Calculated properties

r2SCAN+rVV10 run on Ca/Zr co-substituted wurtzite GaN with cation-site fractions of 16.7% Ca and 16.7% Zr, (0001) thin film under 0% biaxial strain, one quasirandom Ga32Ca8Zr8N48 supercell finished: mean Born effective charge of N (perpendicular to c) = -2.82 e, mean Born effective charge of N (along c) = -2.94 e